DFT results

[SOGGA] Ca6ZnGa (I4/mmm): electronic DOS in a window of about ±0.4 eV centered on the Fermi energy = 0.853 states/eV per atom
[SCAN+rVV10] Ca3Pt4Si2 (C2/m): electronic DOS in a window of about ±0.4 eV centered on the Fermi energy = 0.456 states/eV per atom
[HISS] D03 triiron silicide, In incorporated on the Si sublattice, 25% In-doped: electronic DOS in a window of about ±0.4 eV centered on the Fermi energy = 0.366 states/eV per atom, spin polarisation near the Fermi level = -47.82 %, total spin magnetic moment of the cell = 34.67 Bohr magnetons, max. atomic spin moment ms = 3.072 Bohr magnetons
[GGA-PBEsol] TiHfCN (P4/mmm), neutral C vacancy, 32-atom cell: electronic DOS in a window of about ±0.4 eV centered on the Fermi energy = 0.285 states/eV per atom
[HSE] trigonal GaAl2N2As (P3m1), Hg incorporated on the Al sublattice (site 3 of 4), 1-in-16 replacement: electronic DOS in a window of about ±0.4 eV centered on the Fermi energy = 0.053 states/eV per atom
[revTPSS] tetragonal MgSc2Pt2 (P4/mbm), neutral Pt self-interstitial, 30-atom supercell: electronic DOS in a window of about ±0.4 eV centered on the Fermi energy = 0.634 states/eV per atom
[GGA-PBEsol] hcp Cu (P63/mmc), Al substituting for Cu, under +1.5% of biaxial strain in the (0001) plane, 1 in 36 (remark: doubtful): electronic DOS in a window of about ±0.4 eV centered on the Fermi energy = 0.335 states/eV per atom
[HSEsol] rhombohedral Mg4Au3Bi (R-3m), neutral Au-site vacancy (7-fold site), 32-atom supercell: electronic DOS in a window of about ±0.4 eV centered on the Fermi energy = 0.240 states/eV per atom
[MS-PBEl] cubic ScZr3S (Pm-3m): electronic DOS in a window of about ±0.4 eV centered on the Fermi energy = 0.871 states/eV per atom
[HSE] cubic Hf4Co7Ge6 (Im-3m): electronic DOS in a window of about ±0.4 eV centered on the Fermi energy = 0.414 states/eV per atom
[N12] monoclinic Hf4Zr3N7 (C2/m), neutral Zr-site vacancy (site 1 of 2), 42-atom supercell: electronic DOS in a window of about ±0.4 eV centered on the Fermi energy = 0.295 states/eV per atom
[TM] trigonal Nb2CuCS2 (P3m1): electronic DOS in a window of about ±0.4 eV centered on the Fermi energy = 0.283 states/eV per atom
[HSE] triclinic TaMoS3Se (P1): electronic DOS in a window of about ±0.4 eV centered on the Fermi energy = 0.335 states/eV per atom
[r²SCAN] rhombohedral CaRuPd2Ga4 (R-3m), neutral Ca-site vacancy, 32-atom supercell: electronic DOS in a window of about ±0.4 eV centered on the Fermi energy = 0.382 states/eV per atom
[r²SCAN] rhombohedral LaNiO3 (R-3c), Sc incorporated on the Ni sublattice, 25% Sc-doped: electronic DOS in a window of about ±0.4 eV centered on the Fermi energy = 0.135 states/eV per atom, spin polarisation near the Fermi level = 99.48 %, total spin magnetic moment of the cell = 3 Bohr magnetons, max. atomic spin moment ms = 1.234 Bohr magnetons
[HSE] monoclinic Ta6NbN7 (Pm): electronic DOS in a window of about ±0.4 eV centered on the Fermi energy = 0.027 states/eV per atom
[HSE] triclinic Pd5Au4Ag2 (P-1) (remark: doubtful): electronic DOS in a window of about ±0.4 eV centered on the Fermi energy = 0.281 states/eV per atom
[r²SCAN] MgCoNi2N (P4/mmm): electronic DOS in a window of about ±0.4 eV centered on the Fermi energy = 0.437 states/eV per atom, spin polarisation near the Fermi level = -33.25 %, max. atomic spin moment ms = 1.502 Bohr magnetons
[r2SCAN+rVV10] RhNi3Al4 (P4/mmm), Co substituting for Ni (site 1 of 2), 1 in 12: electronic DOS in a window of about ±0.4 eV centered on the Fermi energy = 0.472 states/eV per atom
[r2SCAN+rVV10] tetragonal TiNi5Si (P4/mmm), Fe incorporated on the Ni sublattice (12-fold site), 1-in-20 replacement: electronic DOS in a window of about ±0.4 eV centered on the Fermi energy = 0.431 states/eV per atom
[DFT-LDA] orthorhombic AuAg14Zn (Amm2), neutral Zn on the Ag site (site 1 of 7), 32-atom supercell: electronic DOS in a window of about ±0.4 eV centered on the Fermi energy = 0.259 states/eV per atom
[GGA-PBEsol] monoclinic ordered Hf1.5Ti0.5MoC2N (C2): electronic DOS in a window of about ±0.4 eV centered on the Fermi energy = 0.358 states/eV per atom, frequency of the highest optical mode at Γ in the computed cell = 682.6 1/cm
[HSE] Ni3Sb2As2 (P21/c): electronic DOS in a window of about ±0.4 eV centered on the Fermi energy = 0.366 states/eV per atom
[r²SCAN] trigonal Co4Ni2Cu (P3m1), Ag incorporated on the Ni sublattice (site 3 of 4), 25% Ag-doped: electronic DOS in a window of about ±0.4 eV centered on the Fermi energy = 0.797 states/eV per atom, spin polarisation near the Fermi level = -66.00 %, total spin magnetic moment of the cell = 16.05 Bohr magnetons, max. atomic spin moment ms = 1.944 Bohr magnetons